Task: estimate the PBE+D3(BJ) result for F₂Ge in Pnma, orthorhombic ((010) in-plane biaxial strain of +3%, no out-of-plane cell relaxation).
Answer: energy relative to the unstrained cell 0.669 meV/atom and mean in-plane stress, positive in tension 0.736 GPa

Q: What does MACE-MPA-0 (machine-learned potential) give for CdO₂Zn in P4/mmm, tetragonal (under biaxial strain of +2.4% in the (100) plane)?
A: The energy relative to the unstrained cell is 9.436 meV/atom and the mean in-plane stress, positive in tension is 5.106 GPa.

Q: What does WC give for O₃Y₂ in R-3c, rhombohedral (under biaxial strain of -0.8% in the (11-20) plane)?
A: The energy relative to the unstrained cell is 1.283 meV/atom and the mean in-plane stress, positive in tension is -1.782 GPa.

Q: What does PET-OMAD-S (machine-learned potential) give for InNaO in P4/mmm, tetragonal (under biaxial strain of -1.2% in the (001) plane)?
A: The energy relative to the unstrained cell is 1.616 meV/atom and the mean in-plane stress, positive in tension is -1.298 GPa.

Q: What does PET-OMAD-S (machine-learned potential) give for Ge₂Si in C2/m, monoclinic ((010) in-plane biaxial strain of +1%, no out-of-plane cell relaxation)?
A: The energy relative to the unstrained cell is 2.336 meV/atom and the mean in-plane stress, positive in tension is 1.681 GPa.

Task: estimate the PBE+D3(BJ) result for Mg2AsI in R3m (+3% biaxial strain in the (0001) plane).
Answer: energy relative to the unstrained cell 13.49 meV/atom and mean in-plane stress, positive in tension 2.221 GPa

Q: What does GFN1-xTB (tight binding) give for HfO₈Ti₃ in Cm, monoclinic (strained +4.5% in shear between [100] and [010])?
A: The energy relative to the unstrained cell is 2.441 meV/atom and the shear stress is 1.600 GPa.

Q: What does LDA give for SnMoS4 in P-6m2 (+1.5% uniaxial strain along [0001])?
A: The energy relative to the unstrained cell is 0.405 meV/atom and the uniaxial stress, positive in tension is 0.692 GPa.

Q: What does PET-OMAD-S (machine-learned potential) give for Pb3GeSn2 in Imm2 (+1.5% shear strain between [100] and [010])?
A: The energy relative to the unstrained cell is 0.219 meV/atom and the shear stress is 0.132 GPa.

Q: What does GGA-PBEsol give for GeO₆SiSn in P1, triclinic (under biaxial strain of +0.8% in the (010) plane)?
A: The energy relative to the unstrained cell is 0.145 meV/atom and the mean in-plane stress, positive in tension is 0.424 GPa.

Task: estimate the PET-OMat-S (machine-learned potential) result for O₂Ti(B) (under biaxial strain of +1.5% in the (001) plane).
Answer: energy relative to the unstrained cell 5.536 meV/atom and mean in-plane stress, positive in tension 4.729 GPa

Task: estimate the PET-MAD-S 1.6 (machine-learned potential) result for a nanosheet of O₃Tl₄ (biaxial in-plane strain ε = -2%).
Answer: energy relative to the unstrained cell 2.107 meV/atom and mean in-plane stress, positive in tension -1.063 N/m

Q: What does MACE-MPA-0 (machine-learned potential) give for Cr₂Hf₂N₅Nb in R3m, rhombohedral ((0001) in-plane biaxial strain of -3%, no out-of-plane cell relaxation)?
A: The energy relative to the unstrained cell is 37.04 meV/atom and the mean in-plane stress, positive in tension is -20.52 GPa.

Task: estimate the SevenNet-0 (machine-learned potential) result for Ga2AlAs3 in Imm2 (+1.6% uniaxial strain along [010]).
Answer: energy relative to the unstrained cell 1.428 meV/atom and uniaxial stress, positive in tension 1.210 GPa

Q: What does PET-MAD-S 1.6 (machine-learned potential) give for Al₄PtRh in P4/mmm, tetragonal ([100] axis strained uniaxially by +1.5%)?
A: The energy relative to the unstrained cell is 2.706 meV/atom and the uniaxial stress, positive in tension is 3.373 GPa.

Q: What does PET-OMat-S (machine-learned potential) give for LaRh3 in R-3m (+1% uniaxial strain along [11-20])?
A: The energy relative to the unstrained cell is 0.624 meV/atom and the uniaxial stress, positive in tension is 1.125 GPa.

Task: estimate the GGA-PBEsol result for Na₂NbO₆Ta in P4/mmm, tetragonal (under biaxial strain of -3% in the (001) plane).
Answer: energy relative to the unstrained cell 38.73 meV/atom and mean in-plane stress, positive in tension -17.86 GPa

Task: estimate the rigid-ion Morse (force field) result for SnGeO4 in Cmmm (+1% uniaxial strain along [001]).
Answer: energy relative to the unstrained cell 1.199 meV/atom and uniaxial stress, positive in tension 3.592 GPa

Q: What does GGA-PBE give for Si3Sn in P-4m2 (+1.6% biaxial strain in the (001) plane)?
A: The energy relative to the unstrained cell is 4.552 meV/atom and the mean in-plane stress, positive in tension is 1.925 GPa.

Task: estimate the rev-vdW-DF2 result for Sn2GeSe3 in P-3m1 (-1.5% biaxial strain in the (0001) plane).
Answer: energy relative to the unstrained cell 3.151 meV/atom and mean in-plane stress, positive in tension -1.276 GPa

Q: What does non-SCC DFTB (tight binding) give for α-quartz SiO2 in P3221 (-3% biaxial strain in the (0001) plane)?
A: The energy relative to the unstrained cell is 5.652 meV/atom and the mean in-plane stress, positive in tension is -2.621 GPa.

Q: What does LDA give for MoS₂Se₂W in Cm, monoclinic (under biaxial strain of +0.5% in the (100) plane)?
A: The energy relative to the unstrained cell is 0.766 meV/atom and the mean in-plane stress, positive in tension is 1.303 GPa.

Q: What does PBE+D3 give for wurtzite GaN in P63mc (+1.5% biaxial strain in the (11-20) plane)?
A: The energy relative to the unstrained cell is 5.975 meV/atom and the mean in-plane stress, positive in tension is 5.213 GPa.

Q: What does LDA give for cubic perovskite CsCdF3 in Pm-3m (-0.8% biaxial strain in the (001) plane)?
A: The energy relative to the unstrained cell is 1.069 meV/atom and the mean in-plane stress, positive in tension is -1.275 GPa.

Q: What does PET-OMat-S (machine-learned potential) give for NW in P6₃/mmc, hexagonal (under biaxial strain of +1.5% in the (0001) plane)?
A: The energy relative to the unstrained cell is 10.88 meV/atom and the mean in-plane stress, positive in tension is 10.99 GPa.

Q: What does GGA-PBE give for LaLuO₃ in P3m1, trigonal (under biaxial strain of +1.5% in the (0001) plane)?
A: The energy relative to the unstrained cell is 4.501 meV/atom and the mean in-plane stress, positive in tension is 3.302 GPa.

Task: estimate the GGA-PBE result for β-N₄Si₃ in P6₃/m, hexagonal ((0001) in-plane biaxial strain of -2.4%, no out-of-plane cell relaxation) (remark: doubtful: it includes the strain energy of another functional's geometry).
Answer: energy relative to the unstrained cell 54.08 meV/atom

Q: What does PET-OMat-S (machine-learned potential) give for zinc-blende CdS ([001] axis strained uniaxially by +1%)?
A: The energy relative to the unstrained cell is 0.285 meV/atom and the uniaxial stress, positive in tension is 0.331 GPa.

Q: What does SevenNet-0+D3(BJ) (machine-learned potential) give for BC₂N in Pmm2, orthorhombic (under biaxial strain of -0.75% in the (100) plane)?
A: The energy relative to the unstrained cell is 1.786 meV/atom and the mean in-plane stress, positive in tension is -6.599 GPa.

Task: estimate the GGA-PBEsol result for Li2NbBiO6 in R3 (+4.5% biaxial strain in the (0001) plane, other dimensions held).
Answer: energy relative to the unstrained cell 32.68 meV/atom and mean in-plane stress, positive in tension 9.601 GPa

Task: estimate the GGA-PBEsol result for Pb₃S₂Se₃Sn₂ in R3m, rhombohedral (under biaxial strain of +3% in the (001) plane).
Answer: energy relative to the unstrained cell 9.540 meV/atom and mean in-plane stress, positive in tension 1.743 GPa

Q: What does GGA-PBEsol give for CdLa₂MoO₆ in R-3, rhombohedral (under biaxial strain of -3% in the (0001) plane) (remark: doubtful)?
A: The energy relative to the unstrained cell is 22.39 meV/atom.